DFT results

We ran DFT (r2SCAN) on Na₁₂Sr₂CaC₉N₁₈ [P3̄m1, #164] and found that its static dielectric constant ε0 is 8.
We ran DFT (r2SCAN) on BaGa₂O₄ (barium gallate) [P2₁, #4] and found that its static dielectric constant ε0 is 11.
When Na₂Si₂O₅ (sodium disilicate) [P2₁, #4] is calculated with DFT (r2SCAN), the static dielectric constant ε0 is 5.
We ran DFT (r2SCAN) on AlMg₂Li₅P₄ [I4̄2m, #121] and found that its static dielectric constant ε0 is 11.
When CuLa₂SbSe₅ [Pnma, #62] is calculated with r2SCAN+rVV10, the static dielectric constant ε0 is 38.
When SrTi2O5 [C2] is calculated with DFT (r2SCAN), the static dielectric constant ε0 is 66.
When MgAlF5 [C2/c] is calculated with DFT (r2SCAN), the static dielectric constant ε0 is 8.
When Ac₂SrSi₂O₈ [R3̄m, #166] is calculated with r2SCAN+rVV10, the static dielectric constant ε0 is 26.
We ran hybrid DFT (HSE06) on InAl7N8 [Cm] and found that its static dielectric constant ε0 is 8.
We ran HSEsol on SnZnAg₂Te₂S₂ [Fmm2, #42] and found that its static dielectric constant ε0 is 11.
We ran DFT (r2SCAN) on Pd₃Zr₃Sb₄ [I4̄3d, #220] and found that its static dielectric constant ε0 is 45.
When AlGaCdSiAs₄ [Pc, #7] is calculated with r2SCANh, the static dielectric constant ε0 is 12.